According to r2SCAN+U, Rb2NiO2 (I4/mmm) has a one-dimensional rms displacement of Rb atoms at 0 K of 0.052 Å, a one-dimensional rms displacement of Ni atoms at 0 K of 0.052 Å and a one-dimensional rms displacement of O atoms at 0 K of 0.074 Å.
At the r2SCAN level, YCuS<sub>2</sub> (P3m1, no. 156) shows a one-dimensional rms displacement of Y atoms at 0 K of 0.040 Å, a one-dimensional rms displacement of Cu atoms at 0 K of 0.053 Å and a one-dimensional rms displacement of S atoms at 0 K of 0.049 Å.
At the r2SCAN+rVV10 level, RbYTe<sub>2</sub> (P6<sub>3</sub>/mmc, no. 194) shows a one-dimensional rms displacement of Rb atoms at 0 K of 0.053 Å, a one-dimensional rms displacement of Y atoms at 0 K of 0.043 Å and a one-dimensional rms displacement of Te atoms at 0 K of 0.040 Å.
According to r2SCAN+U, ZnFeIrO<sub>6</sub> (P-31c, no. 163) has a one-dimensional rms displacement of Zn atoms at 0 K of 0.045 Å, a one-dimensional rms displacement of Fe atoms at 0 K of 0.039 Å, a one-dimensional rms displacement of Ir atoms at 0 K of 0.027 Å and a one-dimensional rms displacement of O atoms at 0 K of 0.054 Å.
According to r2SCAN+rVV10, LiUO<sub>2</sub>(PO<sub>4</sub>)·4H<sub>2</sub>O (P4/n, no. 85) has a one-dimensional rms displacement of Li atoms at 0 K of 0.089 Å, a one-dimensional rms displacement of U atoms at 0 K of 0.032 Å, a one-dimensional rms displacement of H atoms at 0 K of 0.143 Å, a one-dimensional rms displacement of P atoms at 0 K of 0.044 Å and a one-dimensional rms displacement of O atoms at 0 K of 0.071 Å.
At the r2SCAN+U level, Mn<sub>2</sub>CrO<sub>4</sub> (C2/c, no. 15) shows a one-dimensional rms displacement of Mn atoms at 0 K of 0.040 Å, a one-dimensional rms displacement of Cr atoms at 0 K of 0.037 Å and a one-dimensional rms displacement of O atoms at 0 K of 0.053 Å.
At the r2SCAN+U level, Na2NiO2 (Cmc21) shows a one-dimensional rms displacement of Na atoms at 0 K of 0.062 Å, a one-dimensional rms displacement of Ni atoms at 0 K of 0.038 Å and a one-dimensional rms displacement of O atoms at 0 K of 0.057 Å.
At the r2SCAN+U level, Mg<sub>2</sub>MnNb<sub>2</sub>O<sub>8</sub> (C2/c, no. 15) shows a one-dimensional rms displacement of Mg atoms at 0 K of 0.050 Å, a one-dimensional rms displacement of Mn atoms at 0 K of 0.044 Å, a one-dimensional rms displacement of Nb atoms at 0 K of 0.033 Å and a one-dimensional rms displacement of O atoms at 0 K of 0.055 Å.